Simulation summary

a-Hf<sub>0.3333</sub>O<sub>0.6667</sub>, Hf-site Sn, site average | HSE (remark: this method failed its lab check; a learned potential made the glass; the carrier often lies away from the defect) | transition level above valence band (+1/0): 0.87 eV | transition level below conduction band (+1/0): 4.75 eV
amorphous Al2O3, Na on Al's site, mean over sites | r²SCAN (remark: the same calculation in HSE06 failed its lab check; a learned potential made the glass) | transition level above valence band (0/-1): 0.48 eV | transition level above valence band (-1/-2): 0.78 eV | transition level above valence band (0/-2): 0.63 eV
a-N<sub>0.5714</sub>Si<sub>0.4286</sub>, interstitial H atom, site average | HSE (remark: this method failed its lab check in oxides; a learned potential made the glass; the carrier often lies away from the defect) | transition level above valence band (+1/0): 2.73 eV | transition level below conduction band (+1/0): 1.48 eV | transition level above valence band (0/-1): 1.97 eV | transition level below conduction band (0/-1): 2.24 eV
amorphous ZrO2, Hf on Zr's site, mean over sites | r²SCAN (remark: the same calculation in HSE06 failed its lab check; a learned potential made the glass) | transition level above valence band (+1/0): 0.24 eV | transition level above valence band (0/-1): 3.81 eV